Simulation summary

Calculations on SiH₂F₂* -> SiHF₂* + H* on RhSi(011) with the MnP structure, Si-terminated, in the b < a < c setting with harmonic transition-state theory on r²SCAN+rVV10//rev-vdW-DF2 (remark: the same calculation in rev-vdW-DF2 missed its lab check on barriers; the barrier may be too low, as DFT didn't follow the whole path) yield a base-10 logarithm of the forward reaction rate constant in s⁻¹ at 200 °C of 12.9, a base-10 logarithm of the forward reaction rate constant in s⁻¹ at 300 °C of 12.9, a base-10 logarithm of the forward reaction rate constant in s⁻¹ at 400 °C of 12.9, a log10 of the reverse rate constant in s⁻¹ at 300 °C, per site at unit coverages of 4.3 and a log10 of the reactive uptake coefficient per gas-surface collision at T = 300 °C of 0.0.

With harmonic transition-state theory on r²SCAN+rVV10//rev-vdW-DF2, we obtain for the reaction Al(acac)Cl* → Al(acac)* + Cl* on Al-terminated θ-CuAl2(001) (acac: acetylacetonate) (remark: the same calculation in rev-vdW-DF2 missed its lab check on barriers; the surface itself rearranges) a base-10 logarithm of the forward reaction rate constant in s⁻¹ at 200 °C of 3.0, a base-10 logarithm of the forward reaction rate constant in s⁻¹ at 300 °C of 4.7, a base-10 logarithm of the forward reaction rate constant in s⁻¹ at 400 °C of 6.0 and a log10 of the reverse rate constant in s⁻¹ at 300 °C, per site at unit coverages of 12.2.

Calculations on the reaction Ru(EtCp)(dmpd)* → Ru(EtCp)* + dmpd* on Ru(0001) precovered with 0.6 dmpd per nm² (1.59 nm² cell, dmpd: 2,4-dimethylpentadienyl) with harmonic transition-state theory on RPBE//rev-vdW-DF2 (remark: the path may rise further; only an estimate, as no saddle converged; may be too fast, as any rise to the separated fragments isn't counted; further bonds break past the saddle; the reactant is unbound in this method, so this means little) yield a base-10 logarithm of the forward reaction rate constant in s⁻¹ at 200 °C of -1.5, a base-10 logarithm of the forward reaction rate constant in s⁻¹ at 300 °C of 0.8 and a base-10 logarithm of the forward reaction rate constant in s⁻¹ at 400 °C of 2.4.

With harmonic transition-state theory on optB88-vdW//rev-vdW-DF2, we obtain for the loss of one H atom from adsorbed CH₃C(CH₂)NH₂ to the Rh(111) surface, leaving CH₃C(CH)NH₂* and H* (remark: the same calculation in rev-vdW-DF2 missed its lab check on barriers) a base-10 logarithm of the forward reaction rate constant in s⁻¹ at 200 °C of 9.0, a base-10 logarithm of the forward reaction rate constant in s⁻¹ at 300 °C of 9.7, a base-10 logarithm of the forward reaction rate constant in s⁻¹ at 400 °C of 10.2, a log10 of the reverse rate constant in s⁻¹ at 300 °C, per site at unit coverages of 7.8 and a log10 of the reactive uptake coefficient per gas-surface collision at T = 300 °C of 0.0.

Calculations on the loss of one H atom from adsorbed CH₃C(O)CHC(CH₂)O to the Ni(111) surface, leaving CH₂C(O)CHC(CH₂)O* and H* with harmonic transition-state theory on r²SCAN+rVV10//rev-vdW-DF2 (remark: the same calculation in rev-vdW-DF2 missed its lab check on barriers) yield a base-10 logarithm of the forward reaction rate constant in s⁻¹ at 200 °C of 5.8, a base-10 logarithm of the forward reaction rate constant in s⁻¹ at 300 °C of 7.0, a base-10 logarithm of the forward reaction rate constant in s⁻¹ at 400 °C of 7.9 and a log10 of the reverse rate constant in s⁻¹ at 300 °C, per site at unit coverages of 6.7.

Calculations on the bond-breaking step that turns adsorbed CH₃CHCH₂ into adsorbed CH₃CHCH plus hydrogen adatom on Al/Sc-terminated Al₃Sc(111) with harmonic transition-state theory on optB88-vdW//rev-vdW-DF2 (remark: the same calculation in rev-vdW-DF2 missed its lab check on barriers) yield a base-10 logarithm of the forward reaction rate constant in s⁻¹ at 200 °C of 4.9, a base-10 logarithm of the forward reaction rate constant in s⁻¹ at 300 °C of 6.4, a base-10 logarithm of the forward reaction rate constant in s⁻¹ at 400 °C of 7.4, a log10 of the reverse rate constant in s⁻¹ at 300 °C, per site at unit coverages of 4.6 and a log10 of the reactive uptake coefficient per gas-surface collision at T = 300 °C of -4.0.

Calculations on breakdown of CH₂C(O)CHCC already adsorbed on cobalt (0001) into CCCHCO* and CH₂* with harmonic transition-state theory on RPBE//rev-vdW-DF2 yield a base-10 logarithm of the forward reaction rate constant in s⁻¹ at 200 °C of 6.0, a base-10 logarithm of the forward reaction rate constant in s⁻¹ at 300 °C of 7.3, a base-10 logarithm of the forward reaction rate constant in s⁻¹ at 400 °C of 8.2 and a log10 of the reverse rate constant in s⁻¹ at 300 °C, per site at unit coverages of 9.7.

Calculations on the reaction Al(C2H5)2(Cp)* → Al(C2H5)(Cp)* + C2H5* on Al-terminated Al3Ti(110) with harmonic transition-state theory on optB88-vdW//rev-vdW-DF2 (remark: the same calculation in rev-vdW-DF2 missed its lab check on barriers; the barrier may be far too high, as the path may not begin at the reactant's lowest pose; the saddle is mainly another motion than the bond's breaking) yield a base-10 logarithm of the forward reaction rate constant in s⁻¹ at 200 °C of 7.7, a base-10 logarithm of the forward reaction rate constant in s⁻¹ at 300 °C of 8.7, a base-10 logarithm of the forward reaction rate constant in s⁻¹ at 400 °C of 9.4, a log10 of the reverse rate constant in s⁻¹ at 300 °C, per site at unit coverages of 5.1 and a log10 of the reactive uptake coefficient per gas-surface collision at T = 300 °C of -0.6.

Calculations on the reaction Ru(tmm)(CO)3* → Ru(CH2C(CH)CH2)(CO)3* + H* on Ru/Si-terminated CsCl-type RuSi(110) precovered with 2.4 tmm per nm² (1.7 nm² cell, tmm: trimethylenemethane) with harmonic transition-state theory on r²SCAN+rVV10//rev-vdW-DF2 (remark: the same calculation in rev-vdW-DF2 missed its lab check on clean surfaces' barriers; may be too fast, as any rise to the separated fragments isn't counted) yield a base-10 logarithm of the forward reaction rate constant in s⁻¹ at 200 °C of 1.1, a base-10 logarithm of the forward reaction rate constant in s⁻¹ at 300 °C of 3.0, a base-10 logarithm of the forward reaction rate constant in s⁻¹ at 400 °C of 4.4 and a log10 of the unblocked reaction probability per gas-surface encounter at 300 °C (no blocking by the layer) of -8.7.

Calculations on the loss of one F atom from adsorbed CH₃F to the Mo(110) surface, leaving CH₃* and F* with harmonic transition-state theory on r²SCAN+rVV10//rev-vdW-DF2 (remark: the same calculation in rev-vdW-DF2 missed its lab check on barriers) yield a base-10 logarithm of the forward reaction rate constant in s⁻¹ at 200 °C of 6.3, a base-10 logarithm of the forward reaction rate constant in s⁻¹ at 300 °C of 7.5, a base-10 logarithm of the forward reaction rate constant in s⁻¹ at 400 °C of 8.4, a log10 of the reverse rate constant in s⁻¹ at 300 °C, per site at unit coverages of -14.0 and a log10 of the reactive uptake coefficient per gas-surface collision at T = 300 °C of -3.5.

With harmonic transition-state theory on RPBE//rev-vdW-DF2, we obtain for the reaction Ta((CH3)3CN)(N(CH3)2)3(NH)* → Ta((CH3)3CN)(HN(CH3)2)(N(CH3)2)2N* on N-terminated ε-TaN(10-11) a base-10 logarithm of the forward reaction rate constant in s⁻¹ at 200 °C of -1.3, a base-10 logarithm of the forward reaction rate constant in s⁻¹ at 300 °C of 1.1, a base-10 logarithm of the forward reaction rate constant in s⁻¹ at 400 °C of 2.7 and a log10 of the reverse rate coefficient in s⁻¹ at 300 °C of 0.5.

With harmonic transition-state theory on RPBE//rev-vdW-DF2, we obtain for the reaction Mo((CH3)3CN)(N(CH3)2)2* → Mo((CH3)3CN)(N(CH3)2)* + N(CH3)2* on Si-terminated hexagonal MoSi2(10-11) (remark: only an estimate, as no saddle converged) a base-10 logarithm of the forward reaction rate constant in s⁻¹ at 200 °C of 11.2, a base-10 logarithm of the forward reaction rate constant in s⁻¹ at 300 °C of 11.5, a base-10 logarithm of the forward reaction rate constant in s⁻¹ at 400 °C of 11.7 and a log10 of the reverse rate constant in s⁻¹ at 300 °C, per site at unit coverages of 9.2.

With harmonic transition-state theory on RPBE//rev-vdW-DF2, we obtain for the loss of one B atom from adsorbed BBB to the Ir(111) surface, leaving B2* and B* a base-10 logarithm of the forward reaction rate constant in s⁻¹ at 200 °C of 5.7, a base-10 logarithm of the forward reaction rate constant in s⁻¹ at 300 °C of 7.0, a base-10 logarithm of the forward reaction rate constant in s⁻¹ at 400 °C of 7.9 and a log10 of the reverse rate constant in s⁻¹ at 300 °C, per site at unit coverages of 6.5.

With harmonic transition-state theory on rev-vdW-DF2, we obtain for the reaction Ni(EtCp)* → Ni* + (EtCp)* on Ni/Si-terminated NiSi(111) (remark: this method missed its lab check on barriers; the saddle has no imaginary mode on a rigid slab; DFT didn't follow the whole path) a base-10 logarithm of the forward reaction rate constant in s⁻¹ at 200 °C of 2.4, a base-10 logarithm of the forward reaction rate constant in s⁻¹ at 300 °C of 4.2, a base-10 logarithm of the forward reaction rate constant in s⁻¹ at 400 °C of 5.4 and a log10 of the reverse rate constant in s⁻¹ at 300 °C, per site at unit coverages of 2.6.

With harmonic transition-state theory on rev-vdW-DF2, we obtain for CH₃NH₂* dissociation to CH₃NH* + H* on Si-terminated PtSi(011) (cell axes ordered b < a < c) (remark: this method missed its lab check on barriers) a base-10 logarithm of the forward reaction rate constant in s⁻¹ at 200 °C of 4.9, a base-10 logarithm of the forward reaction rate constant in s⁻¹ at 300 °C of 6.3, a base-10 logarithm of the forward reaction rate constant in s⁻¹ at 400 °C of 7.3, a log10 of the reverse rate constant in s⁻¹ at 300 °C, per site at unit coverages of 0.1 and a log10 of the reactive uptake coefficient per gas-surface collision at T = 300 °C of 0.0.

Calculations on the reaction cyclo[CCCHCHCHCH]* → CHCHCHCHCC* on Mo/N-terminated β-Mo2N(001) with harmonic transition-state theory on RPBE//rev-vdW-DF2 yield a base-10 logarithm of the forward reaction rate constant in s⁻¹ at 200 °C of -0.9, a base-10 logarithm of the forward reaction rate constant in s⁻¹ at 300 °C of 1.6, a base-10 logarithm of the forward reaction rate constant in s⁻¹ at 400 °C of 3.3 and a log10 of the reverse rate coefficient in s⁻¹ at 300 °C of 6.1.

With harmonic transition-state theory on RPBE//rev-vdW-DF2, we obtain for the surface step AlH₃(N(CH₃)₃)* → AlH₂(N(CH₃)₃)* + H* on the Al-terminated Al₃Ta(110) surface (remark: the saddle is mainly another motion than the bond's breaking) a base-10 logarithm of the forward reaction rate constant in s⁻¹ at 200 °C of 10.2, a base-10 logarithm of the forward reaction rate constant in s⁻¹ at 300 °C of 10.8, a base-10 logarithm of the forward reaction rate constant in s⁻¹ at 400 °C of 11.3 and a log10 of the reactive uptake coefficient per gas-surface collision at T = 300 °C of -0.8.

With harmonic transition-state theory on RPBE//rev-vdW-DF2, we obtain for TiBr₄* → TiBr₃* + Br* on Si-terminated C54-TiSi₂(111) with 10.3 Cl/nm² preadsorbed (periodic surface cell of 1.36 square nanometres) (remark: the surface itself rearranges; the layer rearranges into a lower form than its reference; it may split as it lands; the layer has a lower arrangement that the search missed; the saddle has no imaginary mode on a rigid slab; counts from the reactant's rearranged layer; the top may be too high, as its layer is in a higher form than the reactant's; may include a further rebuilding of the surface; may be too fast, as any rise to the separated fragments isn't counted; the reactant is unbound in this method, so this means little) a base-10 logarithm of the forward reaction rate constant in s⁻¹ at 200 °C of -8.0, a base-10 logarithm of the forward reaction rate constant in s⁻¹ at 300 °C of -4.5 and a base-10 logarithm of the forward reaction rate constant in s⁻¹ at 400 °C of -2.1.

With harmonic transition-state theory on r²SCAN+rVV10//rev-vdW-DF2, we obtain for the reaction SiBr4* → SiBr3* + Br* on Si-terminated TiSi(210) (axes b < c < a) (remark: the same calculation in rev-vdW-DF2 missed its lab check on barriers; the saddle is mainly another motion than the bond's breaking) a base-10 logarithm of the forward reaction rate constant in s⁻¹ at 200 °C of 10.4, a base-10 logarithm of the forward reaction rate constant in s⁻¹ at 300 °C of 10.7, a base-10 logarithm of the forward reaction rate constant in s⁻¹ at 400 °C of 11.0, a log10 of the reverse rate constant in s⁻¹ at 300 °C, per site at unit coverages of -6.5 and a log10 of the reactive uptake coefficient per gas-surface collision at T = 300 °C of -0.1.

With harmonic transition-state theory on optB88-vdW//rev-vdW-DF2, we obtain for the loss of one H atom from adsorbed BH₂N(CH₃)₂ to the W(110) surface, leaving BHN(CH₃)₂* and H* (remark: the same calculation in rev-vdW-DF2 missed its lab check on barriers) a base-10 logarithm of the forward reaction rate constant in s⁻¹ at 200 °C of 9.8, a base-10 logarithm of the forward reaction rate constant in s⁻¹ at 300 °C of 10.5, a base-10 logarithm of the forward reaction rate constant in s⁻¹ at 400 °C of 11.1, a log10 of the reverse rate constant in s⁻¹ at 300 °C, per site at unit coverages of 9.2 and a log10 of the reactive uptake coefficient per gas-surface collision at T = 300 °C of 0.0.

With harmonic transition-state theory on optB88-vdW//rev-vdW-DF2, we obtain for the reaction CF2C(O)CCO* → CFC(O)CCO* + F* on Cu(111) (remark: the same calculation in rev-vdW-DF2 missed its lab check on barriers) a base-10 logarithm of the forward reaction rate constant in s⁻¹ at 200 °C of 7.3, a base-10 logarithm of the forward reaction rate constant in s⁻¹ at 300 °C of 8.3, a base-10 logarithm of the forward reaction rate constant in s⁻¹ at 400 °C of 9.0 and a log10 of the reverse rate constant in s⁻¹ at 300 °C, per site at unit coverages of 6.4.

Calculations on the reaction TiCl4* + AlI2* → AlClI2* + TiCl3* on Al-terminated γ-TiAl(110) with harmonic transition-state theory on RPBE//rev-vdW-DF2 (remark: further bonds break past the saddle) yield a base-10 logarithm of the per-site forward rate constant in s⁻¹ at 200 °C and unit coverages of 7.3, a base-10 logarithm of the per-site forward rate constant in s⁻¹ at 300 °C and unit coverages of 8.4 and a base-10 logarithm of the per-site forward rate constant in s⁻¹ at 400 °C and unit coverages of 9.1.

With harmonic transition-state theory on optB88-vdW//rev-vdW-DF2, we obtain for the reaction Al(CH3)(Cp)* → Al(Cp)* + CH3* on Al/Ir-terminated IrAl(110) (remark: the same calculation in rev-vdW-DF2 missed its lab check on barriers) a base-10 logarithm of the forward reaction rate constant in s⁻¹ at 200 °C of -2.6, a base-10 logarithm of the forward reaction rate constant in s⁻¹ at 300 °C of 0.1, a base-10 logarithm of the forward reaction rate constant in s⁻¹ at 400 °C of 2.0 and a log10 of the reverse rate constant in s⁻¹ at 300 °C, per site at unit coverages of 1.1.

With harmonic transition-state theory on rev-vdW-DF2, we obtain for Nb(CH₃)₃Cl* → Nb(CH₃)₂Cl* + CH₃* on Si-terminated NbSi₂(101̄2) (remark: this method missed its lab check on barriers; the path may rise further; the barrier may be too low, as DFT didn't follow the whole path; only an estimate, as no saddle converged) a base-10 logarithm of the forward reaction rate constant in s⁻¹ at 200 °C of 12.0, a base-10 logarithm of the forward reaction rate constant in s⁻¹ at 300 °C of 12.1 and a base-10 logarithm of the forward reaction rate constant in s⁻¹ at 400 °C of 12.1.

With harmonic transition-state theory on r²SCAN+rVV10//rev-vdW-DF2, we obtain for the reaction Al(CH3)3Cl* → Al(CH3)3* + Cl* on Al/Ni-terminated NiAl(110) (remark: the same calculation in rev-vdW-DF2 missed its lab check on barriers; only an estimate, as no saddle converged) a base-10 logarithm of the forward reaction rate constant in s⁻¹ at 200 °C of 11.3, a base-10 logarithm of the forward reaction rate constant in s⁻¹ at 300 °C of 11.8, a base-10 logarithm of the forward reaction rate constant in s⁻¹ at 400 °C of 12.1 and a log10 of the reverse rate constant in s⁻¹ at 300 °C, per site at unit coverages of 8.3.

Calculations on CHNH* → CH* + NH* on Co/Si-terminated CoSi₂(110) with harmonic transition-state theory on RPBE//rev-vdW-DF2 yield a base-10 logarithm of the forward reaction rate constant in s⁻¹ at 200 °C of 1.4, a base-10 logarithm of the forward reaction rate constant in s⁻¹ at 300 °C of 3.4, a base-10 logarithm of the forward reaction rate constant in s⁻¹ at 400 °C of 4.8 and a log10 of the reverse rate constant in s⁻¹ at 300 °C, per site at unit coverages of -1.0.

Calculations on Si₃H₈(ads) → SiH₃SiH₂SiH₂(ads) + H(ads) on Si-terminated Mo₃Si(110) with harmonic transition-state theory on RPBE//rev-vdW-DF2 (remark: it probably has a faster way to split) yield a base-10 logarithm of the forward reaction rate constant in s⁻¹ at 200 °C of 11.9, a base-10 logarithm of the forward reaction rate constant in s⁻¹ at 300 °C of 12.2, a base-10 logarithm of the forward reaction rate constant in s⁻¹ at 400 °C of 12.4 and a log10 of the reactive uptake coefficient per gas-surface collision at T = 300 °C of 0.0.

With harmonic transition-state theory on optB88-vdW//rev-vdW-DF2, we obtain for the reaction AlH2(acac)* → AlH2* + acac* on Al/Co-terminated CoAl(110) (acac: acetylacetonate) (remark: the same calculation in rev-vdW-DF2 missed its lab check on barriers; a much lower path may exist) a base-10 logarithm of the forward reaction rate constant in s⁻¹ at 200 °C of -8.7, a base-10 logarithm of the forward reaction rate constant in s⁻¹ at 300 °C of -5.3, a base-10 logarithm of the forward reaction rate constant in s⁻¹ at 400 °C of -2.8, a log10 of the reverse rate constant in s⁻¹ at 300 °C, per site at unit coverages of 6.2 and a log10 of the reactive uptake coefficient per gas-surface collision at T = 300 °C of 0.0.